Simulation summary

[rSCAN] WMo₃ in P4/nmm (remark: doubtful): density of states within about 0.2 eV of the Fermi level = 0.475 states/eV per atom
[r²SCAN] ZrInSe in P4/nmm: density of states within about 0.2 eV of the Fermi level = 0.452 states/eV per atom, Drude plasma energy (mean over directions) = 4.261 eV, Drude plasma energy (in the basal plane) = 5.138 eV, Drude plasma energy (along c) = 1.290 eV, resistivity times mean free path, ρλ (mean over directions) = 18.90 10⁻¹⁶ Ω m², resistivity times mean free path, ρλ (in the basal plane) = 13.39 10⁻¹⁶ Ω m²
[PBEsol+SOC] Sc₂MnAuC in P4/mmm, at 6 GPa (remark: not the ground state): density of states within about 0.2 eV of the Fermi level = 0.716 states/eV per atom, largest spin moment on one atom = 2.338 μB, largest orbital moment on one atom, in size = 0.037 μB
[LDA] TiPd₆In in P4/mmm: density of states within about 0.2 eV of the Fermi level = 0.469 states/eV per atom
[HSE06] Mn2RuAl3 in P4/mmm: density of states within about 0.2 eV of the Fermi level = 0.220 states/eV per atom, spin polarisation near the Fermi level = -34.66 %, largest spin moment on one atom = 3.999 μB
[SCAN] β-magnesium silver antimonide: density of states within about 0.2 eV of the Fermi level = 0.116 states/eV per atom
[r²SCAN] Ti₄C₃ in R3m: density of states within about 0.2 eV of the Fermi level = 0.574 states/eV per atom
[AM05] molybdenum diphosphide (MoP₂) in C2/m, -3% equibiaxial strain in (001) (remark: doubtful: the average over energy may be far from the value at the Fermi level itself, and can even change the other way): density of states within about 0.2 eV of the Fermi level = 0.213 states/eV per atom
[HISS] NbPtZn in P6̄m2: density of states within about 0.2 eV of the Fermi level = 0.310 states/eV per atom, mean Fermi velocity = 7.156 10⁵ m/s
[r2SCAN+SOC] Ca₂Pt₃Ag in R3̄m, lattice parameters set to Ca₂Pt₃Cu values: density of states within about 0.2 eV of the Fermi level = 0.550 states/eV per atom
[vdW-DF-C09] MnAu₅ in Cmmm, lattice parameters set to MnPd₅ values: density of states within about 0.2 eV of the Fermi level = 0.385 states/eV per atom, spin polarisation near the Fermi level = -25.42 %, largest spin moment on one atom = 3.780 μB
[TM] cubic perovskite strontium ferrate(IV), [001] axis strained uniaxially by +1.5%: density of states within about 0.2 eV of the Fermi level = 0.224 states/eV per atom, spin polarisation near the Fermi level = -27.36 %, largest spin moment on one atom = 2.896 μB, energy relative to the unstrained cell = 1.785 meV/atom, uniaxial stress, positive in tension = 3.511 GPa [measured: unstrained SrFeO3 (cubic perovskite, Pm-3m): ordered moment 2.7 μB (for Fe, spiral order, near-stoichiometric oxygen)]
[PBEsol] Nb₂Ti₂CN₃ in Pm, lattice parameters set to Nb₂W₂CN₃ values: density of states within about 0.2 eV of the Fermi level = 0.642 states/eV per atom, spin polarisation near the Fermi level = 8.89 %, largest spin moment on one atom = 0.211 μB
[rSCAN] Ti₂Ag in I4/mmm, [100] axis strained uniaxially by +2%: density of states within about 0.2 eV of the Fermi level = 0.536 states/eV per atom, mean Fermi velocity = 3.901 10⁵ m/s, energy relative to the unstrained cell = 2.595 meV/atom, uniaxial stress, positive in tension = 2.333 GPa
[optB88-vdW] SrMgPtGe₂ in I4̄m2: density of states within about 0.2 eV of the Fermi level = 0.356 states/eV per atom
[PBEsol] TaWInC in P6̄m2: density of states within about 0.2 eV of the Fermi level = 0.447 states/eV per atom, shear modulus (Hill average) = 96.85 GPa, Young's modulus (Hill average) = 249.0 GPa, elastic constant C11 = 309.4 GPa, elastic constant C12 = 97.84 GPa, elastic constant C13 = 156.9 GPa
[PBEsol] hexagonal diamond Sn in P63/mmc, -1.5% biaxial strain in the (0001) plane: density of states within about 0.2 eV of the Fermi level = 0.065 states/eV per atom, energy relative to the unstrained cell = 5.568 meV/atom, mean in-plane stress, positive in tension = -1.494 GPa
[PBEsol] A15 Mo₃Pt (remark: doubtful: the average over energy may be far from the value at the Fermi level itself, and can even change the other way): density of states within about 0.2 eV of the Fermi level = 1.025 states/eV per atom
[r²SCAN] Ag₄In in C2/m: density of states within about 0.2 eV of the Fermi level = 0.272 states/eV per atom, Drude plasma energy (mean over directions) = 8.330 eV, resistivity times mean free path, ρλ (mean over directions) = 9.651 10⁻¹⁶ Ω m²
[rev-vdW-DF2] TaFeIr₂ in I4̄m2 (remark: not the ground state): density of states within about 0.2 eV of the Fermi level = 0.986 states/eV per atom, mean Fermi velocity = 2.989 10⁵ m/s, spin polarisation near the Fermi level = -16.35 %, largest spin moment on one atom = 0.839 μB
[r2SCAN+SOC] IrIn₆ in P4/mmm, +3% biaxial strain parallel to (110), zero out-of-plane strain: density of states within about 0.2 eV of the Fermi level = 0.484 states/eV per atom
[rVV10] ZrWS4 in P-6m2: density of states within about 0.2 eV of the Fermi level = 0.336 states/eV per atom, shear modulus (Hill average) = 26.29 GPa, Young's modulus (Hill average) = 67.39 GPa, Poisson's ratio (Hill average) = 0.282
[HSE06] TaWN₂ in Cmc2₁: density of states within about 0.2 eV of the Fermi level = 0.370 states/eV per atom
[r²SCAN] SrAlLaIn in P4mm: density of states within about 0.2 eV of the Fermi level = 0.567 states/eV per atom, Drude plasma energy (mean over directions) = 3.895 eV, Drude plasma energy (in the basal plane) = 3.693 eV, Drude plasma energy (along c) = 4.269 eV, resistivity times mean free path, ρλ (mean over directions) = 19.74 10⁻¹⁶ Ω m², resistivity times mean free path, ρλ (in the basal plane) = 22.61 10⁻¹⁶ Ω m²